DFT results

Task: estimate the r2SCAN result for ScCoGa (Pnma).
Answer: density 6.07 g/cm³, energy above competing phases 36 meV/atom, cohesive energy 4.34 eV/atom and states at Fermi level 0.65 per eV per atom

Q: What does r2SCAN give for W2KRbO6 (Fm-3m, No. 225)?
A: The density is 7.95 g/cm³, the energy above competing phases is 47 meV/atom, the cohesive energy is 5.73 eV/atom and the states at Fermi level is 0.20 per eV per atom.

Task: estimate the r2SCAN result for GaHg2AgS4 (I-42m, No. 121).
Answer: density 6.19 g/cm³, energy above competing phases 19 meV/atom and cohesive energy 2.71 eV/atom

Q: What does r2SCAN give for Sc4CsGeO2Te2 (P4/mmm, No. 123)?
A: The density is 4.76 g/cm³, the energy above competing phases is 68 meV/atom, the cohesive energy is 5.13 eV/atom and the states at Fermi level is 0.27 per eV per atom.

Q: What does r2SCAN give for CdMgAs4 (P2221, No. 17)?
A: The density is 4.86 g/cm³, the energy above competing phases is 26 meV/atom and the cohesive energy is 2.66 eV/atom.

Q: What does r2SCAN give for NaCdP (Pnma)?
A: The density is 4.41 g/cm³, the energy above competing phases is -96 meV/atom and the cohesive energy is 2.30 eV/atom.

Q: What does r2SCAN give for orthorhombic CaZrO3 (Pnma)?
A: The density is 4.62 g/cm³ and the cohesive energy is 6.85 eV/atom.
In the lab, CaZrO3 (Pnma) shows a density of 4.621 g/cm³ (perovskite type, X-ray cell volume).

Task: estimate the r2SCAN result for half-Heusler SnPtSc.
Answer: density 9.18 g/cm³, energy above competing phases -125 meV/atom, cohesive energy 5.43 eV/atom and states at Fermi level 0.87 per eV per atom

Task: estimate the r²SCAN+rVV10 result for Bi4Pb3Pd3 (R-3, No. 148) (spin-unpolarized).
Answer: density 11.13 g/cm³, cohesive energy 3.44 eV/atom and states at Fermi level 0.464 per eV per atom

Task: estimate the r²SCAN+rVV10 result for ZnCd3Te4 (Pmn21, No. 31).
Answer: density 5.77 g/cm³, energy above competing phases 6 meV/atom and cohesive energy 2.48 eV/atom

Q: What does r2SCAN give for Pd18P23S13 (P1, No. 1)?
A: The density is 5.17 g/cm³, the energy above competing phases is 52 meV/atom, the cohesive energy is 3.98 eV/atom and the states at Fermi level is 0.17 per eV per atom.

Task: estimate the r2SCAN result for PdCuCs2I5 (P4/mmm, No. 123).
Answer: density 4.98 g/cm³, energy above competing phases 61 meV/atom and cohesive energy 2.63 eV/atom

Q: What does r²SCAN+rVV10 give for Tc5Ge2As5 (P-4n2, No. 118)?
A: The density is 8.72 g/cm³, the energy above competing phases is 46 meV/atom, the cohesive energy is 4.99 eV/atom and the states at Fermi level is 0.37 per eV per atom.

Q: What does r2SCAN give for ZrY2N3 (I4/mmm, No. 139)?
A: The density is 6.31 g/cm³, the energy above competing phases is 33 meV/atom, the cohesive energy is 6.66 eV/atom and the states at Fermi level is 0.18 per eV per atom.

Task: estimate the r²SCAN+rVV10 result for Cu4Hf8NaSi8P4Te2Se2Cl (I4/mmm, No. 139).
Answer: density 7.93 g/cm³, energy above competing phases 35 meV/atom, cohesive energy 5.42 eV/atom and states at Fermi level 0.14 per eV per atom

Task: estimate the r2SCAN result for Sr2GaPaO6 (P21/c) (no spin).
Answer: density 6.89 g/cm³ and cohesive energy 6.14 eV/atom

Q: What does r2SCAN give for PbCd2S3 (P-3m1)?
A: The density is 6.58 g/cm³, the energy above competing phases is 64 meV/atom and the cohesive energy is 3.00 eV/atom.

Q: What does r2SCAN give for LaTlSi2O6 (C2/c, No. 15)?
A: The density is 5.60 g/cm³ and the cohesive energy is 6.13 eV/atom.

Q: What does r2SCAN give for α-V2O5 (Pmmn, No. 59)?
A: The density is 3.39 g/cm³, the energy above competing phases is 12 meV/atom and the cohesive energy is 5.83 eV/atom.
Experimentally, V2O5 (Pmmn) has a density of 3.357 g/cm³ and a cohesive energy of 5.68 eV per atom (atomization enthalpy at 298 K, from measured heats, thermochemical cycle).

Task: estimate the r²SCAN+rVV10 result for SnAl16In14TcSb32 (P-42m, No. 111).
Answer: density 5.06 g/cm³, energy above competing phases 61 meV/atom and cohesive energy 3.23 eV/atom

Q: What does r2SCAN give for trirutile Fe2TeO6?
A: The density is 5.75 g/cm³, the energy above competing phases is -74 meV/atom and the cohesive energy is 4.61 eV/atom.

Q: What does PBEsol give for Y2Tc3Ir (P63/mmc)?
A: The density is 10.38 g/cm³ and the states at Fermi level is 0.59 per eV per atom.

Task: estimate the r²SCAN+U result for AlSc3Mn2Mg2Li4O12 (P2, No. 3).
Answer: density 3.85 g/cm³ and energy above competing phases 53 meV/atom

Q: What does HSE06 give for TaMg2La2Sr2SbO12 (P21, No. 4)?
A: The density is 6.53 g/cm³ and the energy above competing phases is 0 meV/atom.